Calculated properties

Ge(111), with one H on each top Ge atom, etch step (*Ge)GeH(OH)2 + HF(g) + H2O(g) → *GeH + GeHF(OH)2(g) + H2O(g) (HF breaking the last Ge-Ge back bond, with H2O as the proton's relay), 1.25 nm² cell; r²SCAN+rVV10 (remark: not checked against measurements); co-adsorption energy of the two reactant molecules (negative if bound): -1.21 eV; energy of the separated products relative to the separated reactants: -0.09 eV; final-state energy relative to the separated reactants (products still adsorbed): -0.64 eV; ΔE for desorbing both volatile reaction products: 0.55 eV
α-cristobalite SiO₂(101) with single silanols (one OH per surface Si) at 4.9 per nm², reaction O-Si(OEt)3* + H2O + H2O → O-Si(OH)(OEt)2* + EtOH + H2O (co-reactant's ligand exchange; following O-H* + Si(OEt)4 → O-Si(OEt)3* + EtOH; the grafted Si is bonded to one O of the surface), A = 1.63 nm² per surface cell; r²SCAN+rVV10 (remark: not checked against measurements); co-adsorption energy of both molecules before reaction, negative if bound: -1.25 eV; overall reaction energy, from separated reactants to separated products: 0.20 eV; E_rxn at the most stable site found (separated products vs. separated reactants): 0.11 eV; reaction energy excluding product desorption (separated reactants to adsorbed products): -0.48 eV; overall ΔE for desorbing the two volatile by-products: 0.69 eV
β-Si₃N₄(0001) with OH and NH coverages of 6.0 and 6.0 nm⁻², etch step (*N)2(*NH)SiF + HF(g) + NH3(g) → (*N)(*NH)SiF2 + *NH + NH3(g) (HF breaking the Si-N back bond (to *N), with NH3 as the proton's relay), simulation cell of 1.50 nm²; HSE06-D3(BJ)//r²SCAN+rVV10 with a CCSD(T) cluster correction (remark: not checked against measurements; a proton is already shared or passed in the adsorbed state; the surface is metastable, as it has a lower form); co-adsorption energy of the two reactant molecules (negative if bound): -1.15 eV